DFT results

| Formula | Symmetry | Case | Functional | Remark | Result |
|---|---|---|---|---|---|
| ZrHfO4 | Pc | aluminum–fluorine complex (Al_{Hf}–F_{O}), an ordered alloy, in its lowest form at each charge | DD-r2SCAN | not checked against measurements | relaxation volume for q = -2, EF at the VBM 3.4 Å^3; relaxation volume of the defect with charge -2, electron chemical potential at the CBM -0.9 Å^3; sensitivity of the defect formation energy to biaxial tensile strain in the (001) plane, charge state -2, electron chemical potential at the VBM 11 meV/%; strain derivative of the defect formation energy under uniaxial tension along [100], charge state -2, Fermi level at the VBM 26 meV/% |
| clean (001) surface of C54-TiSi2 | - | inhibitor layer of acetylacetone (enol) (bound by Hacac → C5H7O2* + H*), 1.57 nm² cell | r2SCAN+rVV10 | this method missed its lab check on layers' densities and losses; the slab has a lower form | reaction energy per newly adsorbed molecule as the surface density rises from 0 to 0.6 molecules/nm² -3.00 eV; reaction energy per newly adsorbed molecule as the surface density rises from 0.6 to 1.3 molecules/nm² -3.02 eV; reaction energy per newly adsorbed molecule as the surface density rises from 1.3 to 1.9 molecules/nm² -2.67 eV; reaction energy per newly adsorbed molecule as the surface density rises from 1.9 to 2.6 molecules/nm² -2.81 eV; reaction energy per newly adsorbed molecule as the surface density rises from 2.6 to 3.2 molecules/nm² 0.05 eV |
| m-HfO2(001) surface hydroxylated with 7.6 bridge-bonded OH per nm² | - | reaction O-H* + Hf(NEtMe)4 → O-Hf(NEtMe)3* + HNEtMe (first ligand exchange), 1.06 nm² cell | rev-vdW-DF2//r2SCAN+rVV10 | not checked against measurements | reaction energy with both reactants and products at infinite separation -1.69 eV; reaction energy from separated reactants to separated products, best site found -2.35 eV; ΔE_rxn from the separated reactants to the adsorbed products, prior to desorption -2.18 eV; energy required to desorb the gaseous product 0.49 eV |
| Si(001)-(2×1):H with rebonded SB steps | - | reaction SiH4(g) + H* → SiH3* + H2(g) (exchange with a surface group; the molecule's Si atom gives one of its own H atoms to the leaving group, and takes the surface's) at a surface Si atom that is rebonded to a step, 4.73 nm² cell | transition-state theory on rev-vdW-DF2//r2SCAN+rVV10 | not checked against measurements | log10 of the number of barrier crossings per second per free site from the gas at 1 Torr, 400 °C -9.8; log10 of the number of barrier crossings per second per free site from the gas at 1 Torr, 600 °C -6.3; log10 of the number of barrier crossings per second per free site from the gas at 1 Torr, 800 °C -4.1; log10 of the number of barrier crossings per second per free site from the gas at 1 Torr, 1000 °C -2.5 |